First-principles data

With G0W0 from HSE06 (with r2SCAN's spin-orbit coupling added), we obtain for monoclinic LaAsP4 in P2_1/m (start: HSE06) a least direct gap by G0W0 from HSE06 with spin-orbit coupling of 1.63 eV and an excess of the least direct gap over the band gap by G0W0 from HSE06 with spin-orbit coupling of 0.85 eV.